Computed values

At the rVV10 level, C6H4Br2O2Te (Pc) shows a lowest optical phonon at the zone centre (negative if imaginary) of 18.02 cm⁻¹.
At the PBEsol level, Ag2Fe3Ge (R-3m) (remark: not the ground state) shows a net moment of 1.16 μB per atom.
According to LAK, LaIn2BiSe4 (P2/m) ((010)-plane biaxial strain: +2.4%) (remark: doubtful) has a refractive index at 589 nm of 4.163 and an extinction coefficient at 589 nm of 0.524.
According to r2SCAN+D3(BJ), C3H6N8 (P-1) ((001)-plane biaxial strain: -1%) (remark: doubtful) has a mean electron mass of 4.06 electron masses.
According to WC, VCrMnGe (F-43m) (-3.6% uniaxial strain along [110], other dimensions held) has a density of states within about 0.2 eV of the Fermi level of 0.901 states/eV per atom, a mean Fermi velocity of 2.070 10⁵ m/s and an orbital moment of the most magnetic element of 0.012 μB.
At the vdW-DF-cx level, LuAu2 (P6/mmm) (+2.4% uniaxial strain along [0001]) (remark: without LO-TO splitting) shows a top optical phonon of 169 cm⁻¹.
According to LAK, CdScRhPt (F-43m) has a volume of 17.7 Å³ per atom.
According to PBEsol, NaInMoF6 (P312) has a transverse speed of sound in a polycrystal of 1.452 km/s and an elastic Debye temperature of 187.2 K.
At the HSE06 level, Nb4AlGeC2 (P-6m2) shows an elastic constant C33 of 308.2 GPa, an elastic constant C44 of 169.5 GPa, a Poisson's ratio (Hill average) of 0.252, a longitudinal speed of sound in a polycrystal of 7.065 km/s, a transverse speed of sound in a polycrystal of 4.069 km/s and an elastic Debye temperature of 554.9 K.
According to SevenNet-0 (machine-learned potential), RuNi3Rh3Al (R3m) has a lowest optical phonon at the zone centre (negative if imaginary) of 74.07 cm⁻¹.
At the PBEsol level, MoCo3Pt2Ni2 (P-4m2) (at 4 GPa) shows a lattice constant a of 3.653 Å, a lattice constant c of 7.185 Å, a density of 13.51 g/cm³, a mean distance to the nearest neighbour of 2.546 Å and a mean distance from the Mo site to its 12 nearest neighbours of 2.588 Å.
At the PBEsol level, LiBGeO4 (I-4) (+1% biaxial (110) strain at constant perpendicular cell length) shows an energy relative to the unstrained cell of 1.005 meV/atom and a mean in-plane stress, positive in tension of 2.168 GPa.
At the GAM level, MnNi3S4 (P-43m) shows a Poisson's ratio (Hill average) of 0.277, a longitudinal speed of sound in a polycrystal of 4.988 km/s, a transverse speed of sound in a polycrystal of 2.769 km/s and an elastic Debye temperature of 355.2 K.
According to r2SCAN, HfRhP (Pnma) has a volume of 14.9 Å³ per atom.
At the revTPSS level, MgPt4Zn3 (I4/mmm) ((100)-plane biaxial strain: +2.4%) shows a density of states within about 0.2 eV of the Fermi level of 0.239 states/eV per atom.
At the optB88-vdW level, VPt4SSe9 (P3m1) shows a net moment of 0.09 μB per atom.